Computed values

When NbI2Br2 (Immm) (scheme: MBD-FI, parts: chains) is calculated with HSE06+TS (on r2SCAN+D3's structures), the binding energy of chains in HSE06+TS is 162 meV/Å.